Computed values

amorphous Si2N2O with 1.7 × 10¹⁴ NH2/cm², 3.4 × 10¹⁴ OH/cm² and 3.4 × 10¹⁴ NH/cm², etch step (*NH)(*O)SiF2 + HCl(g) → (*NH)SiClF2 + *OH (HCl breaking the Si-O back bond; once the site has reacted with 1 HF), at the Si that loses its 1.62 Å bond, starting from F at 1.58 and 1.60 Å, O at 1.62 Å and N at 1.68 Å, 1.18 nm² surface cell by r²SCAN+rVV10 (remark: its edge-sharing tetrahedra may be unusually reactive; one patch of a glass that a learned potential made; one site of one small amorphous model; the surface is metastable, as it has a lower form) => r(Si–Cl) (newly formed bond, product) 2.17 Å, r(O–H) (newly formed bond, product) 0.99 Å